With DFT-PBEsol, we obtain for GeSi4Sn3 (space group Cm, no. 8) (-3% strain along the [100] axis, no transverse cell relaxation) a density of states within about 0.2 eV of the Fermi energy of 0.049 states/eV per atom, an E(ε) − E(0) of 9.252 meV per atom and a uniaxial tensile stress (negative in compression) of -3.950 GPa.

Calculations on AuNiY (space group Imma, no. 74) (fixed YPtNi cell) with HSE12s+SOC yield a density of states within about 0.2 eV of the Fermi energy of 0.426 states/eV per atom.